First-principles data

formula; symmetry; method; volume [Å³ per atom]
PdCo2Ni; P21/m; GGA-PBEsol; 11.6